| Formula | Space group | System | Functional | Remark | Result |
|---|---|---|---|---|---|
| HfTaSi | Fmmm | (110) surface, 4.5 Å film | DFT-PBE | - | avg. NN distance rNN 2.660 Å; distance between the top and bottom atomic planes of the slab 2.995 Å; smallest interatomic separation 2.623 Å |
| NNbTa(11-20) | P3m1 | 4.6 Å slab | DFT-PBEsol | - | avg. NN distance rNN 2.056 Å; distance between the top and bottom atomic planes of the slab 2.990 Å; smallest interatomic separation 2.008 Å |
| NaTh3(111) | Pm-3m | 14.3 Å slab | DFT (r2SCAN) | - | avg. NN distance rNN 3.436 Å; distance between the top and bottom atomic planes of the slab 12.83 Å; smallest interatomic separation 3.376 Å |
| Al2NbRu4Ti(10-10) | R-3m | 6.3 Å slab | DFT-PBE | - | avg. NN distance rNN 2.521 Å; distance between the top and bottom atomic planes of the slab 5.084 Å; smallest interatomic separation 2.388 Å |
| CrO4Ta(100) | Cmmm | 9.7 Å slab | DFT-PBEsol | - | avg. NN distance rNN 1.910 Å; distance between the top and bottom atomic planes of the slab 8.819 Å; smallest interatomic separation 1.814 Å |
| FeGa3 | P42/mnm | (001) surface, 9.7 Å film | DFT-PBEsol | doubtful | avg. NN distance rNN 2.379 Å; distance between the top and bottom atomic planes of the slab 9.455 Å; smallest interatomic separation 2.312 Å |
| Mo2W(001) | Fmmm | 20.0 Å slab | DFT-PBEsol | - | avg. NN distance rNN 2.682 Å; distance between the top and bottom atomic planes of the slab 17.58 Å; smallest interatomic separation 2.645 Å |
| NbP(110) | I4_1md | 5.8 Å slab | DFT (LDA) | - | avg. NN distance rNN 2.438 Å; distance between the top and bottom atomic planes of the slab 4.725 Å; smallest interatomic separation 2.350 Å |
| AgGeSc(10-10) | P-62m | 9.8 Å slab | DFT (r2SCAN) | - | avg. NN distance rNN 2.688 Å; distance between the top and bottom atomic planes of the slab 8.828 Å; smallest interatomic separation 2.602 Å |
| MoTe4W | Cm | 2D sheet, thickness of 2 layers | rev-vdW-DF2 | - | avg. NN distance rNN 2.731 Å; thickness between the outermost atoms 10.71 Å; average interlayer distance d 7.077 Å |
| 2H-SnS2 | P-3m1 | sheet, 4 layers | rVV10 | - | avg. NN distance rNN 2.623 Å; thickness between the outermost atoms 20.52 Å; average interlayer distance d 5.848 Å |
| HfO2(100) | P4_2/nmc | 5.3 Å slab | DFT (r2SCAN) | - | avg. NN distance rNN 2.063 Å; distance between the top and bottom atomic planes of the slab 3.772 Å; smallest interatomic separation 2.031 Å |
| O2Zr | - | slab model of the (001) surface, ≈8 Å thick, Zr → Hf substitution at the outermost Zr sites | DFT-PBEsol | - | avg. NN distance rNN 1.992 Å; thickness between the outermost atoms 6.418 Å; nearest-neighbor distance between a substituted site and the rest of the film 1.928 Å |
| Al2SSe | P6_3mc | 2D sheet, 1-layer slab | PBE+D3(BJ) | - | avg. NN distance rNN 2.386 Å; thickness between the outermost atoms 4.826 Å; a-axis length 3.640 Å |
| Ge2Si2VW(010) | Cmmm | 4.0 Å slab | DFT-PBE | - | avg. NN distance rNN 2.549 Å; distance between the top and bottom atomic planes of the slab 2.689 Å; smallest interatomic separation 2.385 Å |
| AuCuSn2 | - | slab model of the (10-10) surface, ≈8 Å thick, Sn → Sb substitution at the outermost Sn sites | DFT-PBE | - | avg. NN distance rNN 2.657 Å; thickness between the outermost atoms 6.115 Å; nearest-neighbor distance between a substituted site and the rest of the film 2.722 Å |
| HfN2Zr(11-20) | P-6m2 | 6.3 Å slab | DFT-PBEsol | - | avg. NN distance rNN 2.126 Å; distance between the top and bottom atomic planes of the slab 4.699 Å; smallest interatomic separation 2.059 Å |
| CdCu2La2(100) | Cmmm | 4.3 Å slab | DFT-PBE | - | avg. NN distance rNN 2.760 Å; distance between the top and bottom atomic planes of the slab 2.472 Å; smallest interatomic separation 2.660 Å |
| AsIn2N(11-20) | P3m1 | 7.9 Å slab | DFT-PBE | - | avg. NN distance rNN 2.263 Å; distance between the top and bottom atomic planes of the slab 7.244 Å; smallest interatomic separation 2.095 Å |
| Co2Ge | Pnma | (010) surface, 7.6 Å film | DFT-PBEsol | - | avg. NN distance rNN 2.353 Å; distance between the top and bottom atomic planes of the slab 6.062 Å; smallest interatomic separation 2.321 Å |
| AsIn2P(11-20) | P3m1 | 4.3 Å slab | DFT-PBE | - | avg. NN distance rNN 2.543 Å; distance between the top and bottom atomic planes of the slab 2.808 Å; smallest interatomic separation 2.512 Å |
| InLiO | - | slab model of the (110) surface, roughly 9 angstroms thick, using the ordered phase's crystallographic axes, outermost indium atoms replaced by silver | DFT-PBE | - | avg. NN distance rNN 2.039 Å; thickness between the outermost atoms 7.307 Å; nearest-neighbor distance between a substituted site and the rest of the film 2.259 Å |
| SeTi(100) | Pnma | 9.6 Å slab | DFT-PBEsol | - | avg. NN distance rNN 2.488 Å; distance between the top and bottom atomic planes of the slab 9.809 Å; smallest interatomic separation 2.451 Å |
| MoSTe | R3m | 2D sheet, 1-layer slab | r2SCAN+D3(BJ) | - | avg. NN distance rNN 2.520 Å; thickness between the outermost atoms 3.357 Å; a-axis length 3.351 Å |